zinc blende SiGe, hydrogen-carbon pair (H_i–C_Si), an ordered alloy, charge 0, spin 1/2, about C3v symmetry, nucleus: Ge with 4 Si at 2.39 to 2.40 Å, 3.65 Å from the atom with the most spin, mean of 3 alike; DFT-HSE06 (remark: the isotropic part lacks core polarization); principal HFCC A(⁷³Ge), smallest in magnitude -16.1 MHz; ⁷³Ge hyperfine principal value A_2 (ordered by magnitude) -16.8 MHz; largest-magnitude principal value of the ⁷³Ge hyperfine tensor -21.0 MHz